Within r²SCAN, La8AuGe5 (I-4) is found to have a mean Bader basin volume (La) of 25.0 Å³, a mean Bader basin volume (Au) of 36.2 Å³ and a mean Bader basin volume (Ge) of 35.3 Å³.
CsCaPuBr6 (P-31c, no. 163) was studied in r2SCAN+U, where its mean Bader basin volume (Cs) equals 41.2 Å³, its mean Bader basin volume (Ca) equals 13.9 Å³, its mean Bader basin volume (Pu) equals 21.7 Å³ and its mean Bader basin volume (Br) equals 43.9 Å³.